Calculated properties

| Crystal | Symmetry | System | Method | Remark | Result | lab value |
|---|---|---|---|---|---|---|
| Ni₂YSi₂ | No. 129 | partner: Mg(0001) | r2SCAN+rVV10 | - | adhesion energy per unit area on Mg(0001) calculated with r2SCAN+rVV10 2.59 J/m²; ratio of work of adhesion to work of cohesion for the interface with Mg(0001) (DFT, r2SCAN+rVV10) 1.83 | - |
| NbTi₂C₃ | No. 62 | - | r2SCAN meta-GGA | - | enthalpy of formation -0.90 eV/atom | - |
| Ni (100) deposited on MgS (100) | - | - | r2SCAN+rVV10 | - | smallest cross-interface atomic separation 2.24 Å; interfacial dipole 2.25 eV | - |
| WS₂ (0001) deposited on BaBiO₃ (201̄) | - | - | r2SCAN+rVV10 | - | work of separation 0.274 J/m²; smallest cross-interface atomic separation 3.19 Å; interfacial dipole 0.745 eV | - |
| ZnSe (110) deposited on WS₂ (0001) | - | - | r2SCAN+rVV10 | - | work of separation 0.232 J/m²; smallest cross-interface atomic separation 3.42 Å; interfacial dipole 0.00670 eV | - |
| NaCl (110) deposited on Bi₂O₂Se (103) | - | - | r2SCAN+rVV10 | - | work of separation 0.470 J/m²; smallest cross-interface atomic separation 2.28 Å; interfacial dipole -0.603 eV | - |
| P63mc CdBr2(0001) [4H polytype] on R-3m KHoS2(0001) | - | - | r2SCAN+rVV10 with HSE06 band edges | 4f levels left out | valence-band edge of CdBr₂ above that of KHoS₂ -3.63 eV; conduction-band edge of CdBr₂ above that of KHoS₂ -2.92 eV | - |
| F-43m ZnSe(110) on Fd-3m Ge(110) | - | - | r2SCAN+rVV10 with HSE06 band edges | - | valence-band edge of ZnSe above that of Ge -1.55 eV; conduction-band edge of ZnSe above that of Ge 0.124 eV | the interface of Ge with ZnSe: valence band offset = 1.41 eV (Ge's edge is the higher), conduction band offset = 0.51 eV (ZnSe's edge is the higher, average of several measurements, amorphous and crystalline Ge, photoemission) |
| SiC (111)B (F4̄3m) deposited on Be₂C (111) | - | - | r2SCAN+rVV10 | - | work of separation 2.71 J/m²; smallest cross-interface atomic separation 1.75 Å; interfacial dipole -0.116 eV | - |
| Pr₂O₂S (011̄1) deposited on PbBr₂ (101) | - | - | r2SCAN+rVV10 | - | work of separation 0.459 J/m²; smallest cross-interface atomic separation 2.31 Å; interfacial dipole -0.587 eV | - |
| hexagonal C (0001) deposited on K₂O (111) | - | - | r2SCAN+rVV10 | - | smallest cross-interface atomic separation 3.06 Å; interfacial dipole 2.35 eV | - |
| ZrRu (110) deposited on AlGaN₂ (100) [wurtzite (11-20)], coincidence cell 4 | - | - | r2SCAN+rVV10 | - | smallest cross-interface atomic separation 2.11 Å; interfacial dipole -0.0991 eV | - |
| SnO₂ (110) covered by TaP (001) | - | - | r2SCAN+rVV10 with HSE06 band edges | this method failed a lab check: a barrier's change between two metals on one substrate | barrier height Φ_Bn -0.525 eV; barrier height Φ_Bp 3.38 eV | - |
| AlGaN₂ (100) [wurtzite (11-20)] deposited on InGa₃N₄ (010) [wurtzite (11-20)] | - | - | r2SCAN+rVV10 | - | work of separation 4.24 J/m²; smallest cross-interface atomic separation 1.87 Å; interfacial dipole -0.117 eV | - |
| interface of In₀.₇₅Ga₀.₂₅As₀.₄₃₇₅P₀.₅₆₂₅ with In₀.₅Al₀.₅As (substrate: InP(001)) | - | - | HSE06 + spin-orbit coupling | - | conduction-band edge of In₀.₅Al₀.₅As above that of In₀.₇₅Ga₀.₂₅As₀.₄₃₇₅P₀.₅₆₂₅ 0.370 eV; valence-band edge of In₀.₇₅Ga₀.₂₅As₀.₄₃₇₅P₀.₅₆₂₅ above that of In₀.₅Al₀.₅As 0.0602 eV; calculated band gap of In₀.₇₅Ga₀.₂₅As₀.₄₃₇₅P₀.₅₆₂₅ 0.999 eV; calculated band gap of In₀.₅Al₀.₅As 1.43 eV | - |
| LuVO₄ (100) deposited on YVO₄ (100) | - | - | r2SCAN+rVV10 | - | work of separation 1.68 J/m²; smallest cross-interface atomic separation 2.22 Å; interfacial dipole 0.143 eV | - |
| rock-salt NbN (100) deposited on ZrN (100) | - | - | r2SCAN+rVV10 | - | work of separation 3.94 J/m²; smallest cross-interface atomic separation 2.19 Å; ΔΦ (NbN relative to ZrN) 0.912 eV | - |
| ordered Zr₀.₅Ti₀.₅Al₃ | No. 123 | - | DFT (PBEsol) | - | volume per atom 16.4 A^3/atom | - |
| Ni (001)/thortveitite-structured Y₂Si₂O₇ (110) interface | - | - | r2SCAN+rVV10 with HSE06 band edges | - | barrier height Φ_Bn 2.57 eV | - |
| MgO (100) covered by YSi (001) | - | - | r2SCAN+rVV10 with HSE06 band edges | this method failed a lab check: a barrier's change between two metals on one substrate | barrier height Φ_Bn 2.45 eV; barrier height Φ_Bp 4.24 eV | - |
| Tm (0001) deposited on Cs₂GeF₆ (111) | - | - | r2SCAN+rVV10 | - | smallest cross-interface atomic separation 2.50 Å; interfacial dipole 2.30 eV | - |
| interface of In₀.₇₅Ga₀.₂₅As with In₀.₃₁₂₅Al₀.₆₈₇₅As (substrate: In₀.₂₅Al₀.₇₅As(001)) | - | - | HSE06 + spin-orbit coupling | - | conduction-band edge of In₀.₃₁₂₅Al₀.₆₈₇₅As above that of In₀.₇₅Ga₀.₂₅As 0.954 eV; valence-band edge of In₀.₇₅Ga₀.₂₅As above that of In₀.₃₁₂₅Al₀.₆₈₇₅As 0.475 eV; calculated band gap of In₀.₇₅Ga₀.₂₅As 0.468 eV; calculated band gap of In₀.₃₁₂₅Al₀.₆₈₇₅As 1.90 eV | - |
| R-3m Ba3As2O8(01-12) on P4mm BaTiO3(110) | - | - | r2SCAN+rVV10 with HSE06 band edges | - | valence-band edge of Ba₃As₂O₈ above that of BaTiO₃ 0.0427 eV; conduction-band edge of Ba₃As₂O₈ above that of BaTiO₃ 3.03 eV | - |
| Al₇Pt₂Ho₃ | No. 166 | - | r2SCAN meta-GGA | - | enthalpy of formation -0.84 eV/atom | - |